[r²SCAN on r²SCAN+rVV10 geometries] α-cristobalite SiO2(101) with 4.9 Si-CH3 per nm², reacted Cl2 (split into CH3Cl (with CH3 from the slab, with no bond to the surface) and Cl (on Si)), coverage 0.61 per nm² (remark: other products may be lower): change in vacuum level on adsorption (after minus before) = 0.33 eV